When N_Te in tetradymite-type Sb2Te2Se is calculated with DFT-HSE06, the transition level above valence band (0/-1) is 0.00 eV and the transition level below conduction band (0/-1) is 0.35 eV.

We ran r2SCAN with HSE06 band edges on Y vacancy in Y6SeO12 (space group R-3) and found that its transition level above valence band (+3/+2) is 0.76 eV, its transition level below conduction band (+3/+2) is 3.15 eV, its transition level above valence band (+2/+1) is 1.10 eV, its transition level below conduction band (+2/+1) is 2.81 eV, its transition level above valence band (+1/0) is 1.52 eV and its transition level below conduction band (+1/0) is 2.40 eV.

We ran DFT-HSE06 on F_S in MoW2Se2S4 (space group P-6m2) (2h site at (1/3, 2/3, 0.41)) and found that its transition level above valence band (+1/0) is 0.46 eV and its transition level below conduction band (+1/0) is 1.02 eV.

We ran DFT-HSE06 on V_Se in As2Se3 (space group C2/m) (Wyckoff position 4i (0.47, 0, 0.71)) (remark: further charges may be stable) and found that its transition level above valence band (+2/0) is 0.67 eV and its transition level below conduction band (+2/0) is 0.34 eV.

When Mg on Al's site in AgCd2AlTe4 (space group I-42m) is calculated with r2SCAN+rVV10 with HSE06 band edges, the transition level above valence band (0/-1) is 0.07 eV and the transition level below conduction band (0/-1) is 1.76 eV.

When V_O in hexagonal YO3H3 (space group P63/m) is calculated with r2SCAN with HSE06 band edges (remark: further charges may be stable), the transition level above valence band (+2/0) is 2.87 eV and the transition level below conduction band (+2/0) is 2.68 eV.

When Y vacancy in YTa3O9 (space group P21/m) is calculated with DFT-HSE06 (remark: By its imaginary polar vibration the perfect crystal would distort at 0 K, and these numbers are for the undistorted form), the transition level above valence band (+1/-3) is 1.15 eV and the transition level below conduction band (+1/-3) is 3.74 eV.

We ran DD-RSH-CAM on V_Ge in MgAgAs-type PtTiGe and found that its transition level above valence band (+2/+1) is 0.32 eV, its transition level below conduction band (+2/+1) is 1.08 eV, its transition level above valence band (-1/-2) is 0.94 eV, its transition level below conduction band (-1/-2) is 0.45 eV, its transition level above valence band (-2/-3) is 1.00 eV and its transition level below conduction band (-2/-3) is 0.39 eV.